First-principles data

Crystal & Space group & Case & Theory & Remark & Result \\
\hline
InGaZnO$_{4}$ with an amorphous structure & - & O atom (bonded to 1 In and 3 Zn; 3.17 Å from the defect) at an O vacancy (charge +2; the missing O was bonded to 2 Ga and 1 Zn; nearest metals Ga at 2.3 Å, Zn at 2.4 Å, Ga at 2.4 Å, Ga at 3.1 Å and In at 3.5 Å) & DFT-r2SCAN & not checked against measurements; a learned potential made the glass; without the cell's charged background, about 0.2 eV higher per unit of positive charge; with the core hole its sign may differ & initial-state ΔBE(O 1s) vs. the O mean in the defect-free film 0.66 eV; O 1s BE shift (initial state only, same atom, defective minus pristine) 0.33 eV \\
the aqueous equilibrium [Ir(H2O)6]³⁺ + Cl⁻ ⇌ [IrCl(H2O)5]²⁺ + H2O & - & - & LC-ωPBE-D3(BJ)/SMD//B3LYP-D4 with no outer waters & the same calculation in ωB97M-V/SMD missed its lab check; the method's mean absolute error on like measurements is 8.8 log units; a structure keeps a stray imaginary mode & log K for binding at 25 °C 16.7 \\
parallel bilayer of PtSe2 on HfS2 with its upper layer shifted 7/12 of the cell's long diagonal from AbC CaB stacking & - & sites lettered from the bottom, anions in capitals, strained to a common lattice, AbC AbC is at 1/3 & r²SCAN+rVV10 & not checked against measurements & stacking energy relative to AbC AbC 17.19 meV per unit cell; vertical distance between the nearest atomic planes of adjacent layers 3.202 Å; electrostatic potential difference (vacuum above minus vacuum below) 13.2 mV \\
Y3Ni6Ga2 & Im-3m & r2SCAN structure & DFT-HSE06 & - & ρ₀λ figure of merit in the constant-mean-free-path approximation 24.4 ×10⁻¹⁶ Ω m² \\
In$_{3}$Te$_{4}$ & #166 & after r2SCAN structural relaxation & LAK & without dispersion, so weakly bound layers or chains may lie too far apart & average Fermi velocity 8.48 ×10⁵ m/s \\
CuNiSb$_{2}$ & #164 & no grain boundaries, completely diffuse surface scattering, orientation average & r²SCAN + a Boltzmann size-effect model & not checked against measurements; its bulk resistivity comes from a calculation that missed its lab check & ρ$_{film}$ (5 nm, 295 K) 21.4 μΩ·cm; ρ$_{film}$ (10 nm, 295 K) 15.8 μΩ·cm; ρ$_{film}$ (20 nm, 295 K) 12.7 μΩ·cm; ρ$_{film}$ (50 nm, 295 K) 10.8 μΩ·cm \\
Si(100)-(2×1) with H-Si-Si-H surface dimers (one H per dimer atom) & - & reaction RuO4 → RuO3* + O* (with further changes of bonds, opening one of the surface's Si-Si bonds, with one of its O inserted into a bond of the surface), 10 Pa gas pressure, 1.18 nm² cell & transition-state theory on optB88-vdW//r²SCAN+rVV10 & r2SCAN+rVV10 missed its lab check on sticking probabilities; a higher saddle may lie on the way; a lower, reacted state exists; a spin crossing wasn't calculated; a structure isn't fully relaxed; an unconfirmed saddle; other bonds change too; the path was followed in a higher electronic state; with estimated vibrations & log k$_{b}$ (base 10, backward reaction, s⁻¹) at 250 °C 11.1; log10 of the probability of reaction per gas-surface collision at 250 °C 0.0 \\
4H-SiC & - & substitutional Tc impurity at the Si site, Si_k site, net magnetic moment 2 μB when the charge is +1 and 1 μB when it is 0 & DD-r²SCAN + one-dimensional multiphonon theory with HSE06 coupling & other routes probably dominate; depends on where the coupling is taken; such values missed their lab check badly, and real capture can be far faster & electron capture cross section by direct multiphonon emission at 300 K for the defect in charge state +1 1.4e-22 cm² \\
amorphous In-Ga-Zn oxide (In:Ga:Zn = 3:1:2) & - & In atom (neighbours O at 2.12, 2.17, 2.18, 2.22, 2.29 and 2.56 Å; nearest metal Zn at 3.09 Å; 3.07 Å from the defect) at interstitial H (charge 0; as H on metal; nearest metals In at 2.4 Å, Zn at 2.7 Å, Zn at 2.8 Å, Zn at 3.0 Å and In at 3.1 Å) & HSE06 on r²SCAN geometries & a learned potential made the glass; the structure isn't a minimum in HSE06; this form is never the stable one in HSE06 & N$_{s}$↑ − N$_{s}$↓ in the atom's PAW sphere -0.001 electrons; α minus β p-electron population in the atom's PAW sphere -0.001 electrons; atomic d spin population ρ$_{d}$ within the PAW radius 0.000 electrons \\
pyrrole adsorbed on diamond(100)-(2×1), with one H on each dimer atom & - & adsorbed without dissociation, 0.99/nm² & r²SCAN+rVV10 & - & Q$_{Bader}$(adsorbate), net 0.01 e; adsorbate-induced shift of the vacuum level 0.01 eV \\
second transition state in the aqueous cleavage of the Si-F bond of Si(SiH3)3-F (a cluster model of silicon after a halogen's etch) by OH⁻ & - & 2 further explicit waters, etchant at 1 mol/L, associative path; at this point: Si-F breaks & B3LYP-D4/C-PCM & - & Si–F(leaving group) distance 2.201 Å; unsigned wavenumber of the imaginary mode 127 1/cm \\
ligand redistribution Pt(CH$_{3}$)$_{2}$(CO)$_{2}$(g) + Zn(C$_{2}$H$_{5}$)$_{2}$(g) → Pt(C$_{2}$H$_{5}$)(CH$_{3}$)(CO)$_{2}$(g) + Zn(C$_{2}$H$_{5}$)(CH$_{3}$)(g) & - & - & ωB97M-V//ωB97X-D3(BJ) & not checked against measurements & 298 K reaction enthalpy -11.4 kJ/mol; reaction free energy ΔG at 100 °C and 1 bar -11.3 kJ/mol; reaction free energy ΔG at 200 °C and 1 bar -11.4 kJ/mol; reaction free energy ΔG at 300 °C and 1 bar -11.4 kJ/mol; reaction free energy ΔG at 400 °C and 1 bar -11.5 kJ/mol \\
reaction GaCl(OH)$_{2}$(g) + e⁻ → Ga(OH)$_{2}$⁺(g) + Cl⁻(g) + e⁻ & - & - & r²SCAN-D4//ωB97X-D3(BJ) & not checked against measurements & E$_{th}$ (thermochemical, 0 K) 8.55 eV \\
cadmium–antimony neutral-atom pair in isolation & - & lowest-energy electronic solution found, head-on encounter, energy as E$_{CM}$ & scalar-relativistic PBE0 & not checked against measurements & minimum internuclear distance at a collision energy of 1 eV 2.279 Å; minimum internuclear distance at a collision energy of 3 eV 2.055 Å; minimum internuclear distance at a collision energy of 10 eV 1.783 Å; minimum internuclear distance at a collision energy of 30 eV 1.519 Å; minimum internuclear distance at a collision energy of 100 eV 1.236 Å; minimum internuclear distance at a collision energy of 300 eV 0.987 Å \\
amorphous silicon oxycarbide with 9% C and no H (modelled as Si42C10O64) & - & one Cl2 molecule, at one cell's lowest site, centred 3.26 Å from the nearest atom of the undisturbed glass, closest contact Cl to O 3.04 Å, at rest & r²SCAN+rVV10 & the glass is a bond-switching model; for the intact gas, which may also react with the glass & overall charge on the molecule by Bader partitioning 0.00 e; bond length of the molecule 1.986 Å; maximum host-atom displacement 0.05 Å; glass strain energy 0.01 eV \\
diamond-structure Si (Fd-3m) in which C replaces 0.781% of the atoms (N_C = 3.9×10²⁰ cm⁻³) & - & neutral dopants in a periodic supercell, undoped r2SCAN lattice parameters, without SOC & LAK on r²SCAN geometries & not checked against measurements & VBM shift upon doping, with host-core alignment 0.002 eV; Bloch spectral weight of the VB edge 98 %; fraction of the valence band edge state on carbon 0.6 %; energy shift of the bottom of the conduction band on doping, with the cores of the host atoms lined up -0.005 eV; remaining spectral weight at the bottom of the conduction band 95 %; C-projected weight of the conduction-band edge 1.4 % \\
amorphous In-Ga-Zn oxide (In:Ga:Zn = 10:1:1) & - & O atom (bonded to 3 In and 1 Ga; 2.92 Å from the defect) at an O vacancy holding one H (charge +1; as H on metal; the missing O was bonded to 4 In; nearest metals In at 2.0 Å, In at 2.3 Å, In at 2.6 Å, In at 2.7 Å and Ga at 3.4 Å) & LAK on r²SCAN geometries & such values missed their lab check; a learned potential made the glass; the sign means little, as η is near 1 & nuclear quadrupole coupling constant C_Q of ¹⁷O -0.59 MHz \\
gaseous Si(O)HMe⁻ & - & doublet, anion of: hydrido(methyl)oxosilicon & ωB97X-D3(BJ) & - & net Hirshfeld spin population at the lone H ligand of the central Si 0.07; Hirshfeld spin population of the methyl group 0.11 \\
beryllium–cesium neutral-atom pair in isolation & - & lowest-energy electronic solution found, head-on encounter, energy as E$_{CM}$ & scalar-relativistic MP2 & not checked against measurements & minimum internuclear distance at a collision energy of 1 eV 2.550 Å; minimum internuclear distance at a collision energy of 3 eV 2.053 Å; minimum internuclear distance at a collision energy of 10 eV 1.534 Å; minimum internuclear distance at a collision energy of 30 eV 1.207 Å; minimum internuclear distance at a collision energy of 100 eV 0.864 Å; minimum internuclear distance at a collision energy of 300 eV 0.608 Å \\
Fe & #229 & pure shear stress on the (110) plane in the [1$\bar{1}$1] direction & DFT-PBEsol & - & strain normal to the shear plane at 21% shear strain 3.4 % \\
wurtzite ZnO with Mg on 8.33% of the cation sites & - & stress-free, one quasi-random Zn44Mg4O48 cell, single domain & DFT-r2SCAN & the same calculation in r2SCAN+rVV10 missed its lab check & piezoelectric charge coefficient (d33) 12.0 pm/V; piezoelectric charge coefficient (d31) -5.9 pm/V; piezoelectric charge coefficient (d15) -12.5 pm/V; effective piezoelectric coefficient d33,f of a clamped film along c 5.97 pm/V \\
the reaction Al(CH2CHCH2)I* → AlI* + CH2CHCH2* on Al/Ni-terminated NiAl(110) & - & - & harmonic transition-state theory on r²SCAN+rVV10//rev-vdW-DF2 & the same calculation in rev-vdW-DF2 missed its lab check on barriers; the saddle has no imaginary mode on a rigid slab & log10 k$_{fwd}$ (s⁻¹) at 200 °C 9.1; log10 k$_{fwd}$ (s⁻¹) at 300 °C 9.5; log10 k$_{fwd}$ (s⁻¹) at 400 °C 9.9; 300 °C reverse rate constant per site at unit coverages, log10(k/s⁻¹) 11.4 \\
α-cristobalite SiO2(101) with 4.9 single silanols per nm² & - & Si atom (in SiH3; bonded to 3 H, and to O of the surface) of the adsorbed product of the step O-H* + Si2H6 → O-SiH3* + SiH4, coverage 0.61 per nm² & r²SCAN ΔSCF on r²SCAN+rVV10 geometries & its lab check passed, but had no case like this; the product may have lower forms & Si 2p3/2 binding energy (referenced to the vacuum level of the adsorbate-free surface, calibrated to one measured line) 107.40 eV; Si 2p3/2 relative binding energy (substrate line set to zero) -1.25 eV; initial-state component of the Si 2p3/2 binding energy shift with respect to the substrate line -1.32 eV; relaxation contribution to the Si 2p3/2 chemical shift with respect to the substrate peak 0.07 eV \\
Ga$_{2}$O$_{3}$ with an amorphous structure & - & Ga atom (bonded to 4 O; 3.49 Å from the defect) at an O vacancy (charge 0; the missing O was bonded to 3 Ga; nearest metals Ga at 1.5 Å, Ga at 1.6 Å, Ga at 2.2 Å, Ga at 3.4 Å and Ga at 3.5 Å) & DFT-r2SCAN & such values missed their lab check; a learned potential made the glass; the sign means little, as η is near 1 & ⁷¹Ga quadrupole coupling constant (C_Q) 13.1 MHz; EFG asymmetry parameter η 0.93 \\
gas-phase dissociation SnMe3(OMe) → SnMe2(OMe) + CH3 & - & - & r²SCAN-D4//ωB97X-D3(BJ) & not checked against measurements & dissociation energy at 0 K 2.61 eV \\
Ir & #225 & compressed along the [100] axis, cell otherwise free to relax & DFT-r2SCAN & - & length of the most stretched Ir–Ir bond at 0% compressive strain 2.718 Å; length of the most stretched Ir–Ir bond at 0.8% compressive strain 2.724 Å; length of the most stretched Ir–Ir bond at 2% compressive strain 2.734 Å; length of the most stretched Ir–Ir bond at 4% compressive strain 2.752 Å; length of the most stretched Ir–Ir bond at 6% compressive strain 2.772 Å; length of the most stretched Ir–Ir bond at 8% compressive strain 2.795 Å \\
Al_Zr substitutional defect in the TiN(001)/m-ZrO$_{2}$(010)/TiN(001) heterostructure with 5.5 O/nm² in excess & - & in the m-ZrO$_{2}$ dielectric, 5.9 Å from the terminating plane of the electrode at interface 1, first shell of 7 O, density per area 9.2×10¹³ cm⁻² & LAK & one site in one model; not checked against measurements & ΔE$_{f}$ at the electrode E$_{F}$, fcc Al and hcp Zr as chemical-potential references 2.18 eV \\
AlRu & #221 & He bound to the Al vacancy, He next to 7 Al and 7 Ru, one Ru atom moved from its own site to a site of Al, including the vacancy's formation, He taken from He gas, removed Al referred to the pure element & RPBE on rescaled r²SCAN geometries & not checked against measurements & E$_{sol}$ (no ZPE) 5.26 eV; impurity solution energy after r2SCAN zero-point correction 5.34 eV \\
gas-phase dimer dissociation [InH$_{3}$]2 → 2 InH$_{3}$ & - & - & ωB97M-V//ωB97X-D3(BJ) & not checked against measurements & dissociation energy at 0 K 0.89 eV \\
monoclinic (P21/c) ZrO2 with Ga on 12.5% of the cation sites and Ta on 12.5% of the cation sites & - & stress-free, one quasi-random Zr24Ga4Ta4O64 cell & DFT (LDA) & not checked against measurements & shortest pseudocubic lattice parameter 5.037 Å; intermediate pseudo-cubic cell parameter 5.092 Å; longest pseudocubic lattice constant 5.240 Å \\
L12 Ni$_{3}$Si & - & after r2SCAN structural relaxation & DFT-r2SCAN & - & average Fermi velocity 1.89 ×10⁵ m/s \\
decomposition CH$_{3}$CH* → CH$_{3}$C* + H* over Al-terminated γ-TiAl(110) & - & - & harmonic transition-state theory on optB88-vdW//rev-vdW-DF2 & the same calculation in rev-vdW-DF2 missed its lab check on barriers & log10 k$_{fwd}$ (s⁻¹) at 200 °C 10.0; log10 k$_{fwd}$ (s⁻¹) at 300 °C 10.7; log10 k$_{fwd}$ (s⁻¹) at 400 °C 11.1; 300 °C reverse rate constant per site at unit coverages, log10(k/s⁻¹) 5.5 \\